Computed values

YRh$_2$GaBC (Fmm2)
functional: PET-MAD-S 1.6 (machine-learned potential)
remark: doubtful: the cell and its end members may not have kept one structure
ΔE$_{mix}$ vs. I4/mmm YRh$_2$B$_2$C and I4/mmm YRh$_2$Ga$_2$C: 0.084 meV/atom

Y$_2$Rh$_4$Ga$_3$BC$_2$ (Amm2)
functional: DFT (r2SCAN)
remark: doubtful: the cell and its end members may not have kept one structure
ΔE$_{mix}$ vs. I4/mmm YRh$_2$B$_2$C and I4/mmm YRh$_2$Ga$_2$C: 50.32 meV/atom